DFT results

1. InCd$_2$AgO$_4$ (space group I$\bar{4}$2m): SevenNet-0+D3(BJ) (machine-learned potential) elastic tensor component C$_{44}$ 19.02 GPa, Poisson's ratio from the Hill-averaged bulk and shear moduli 0.440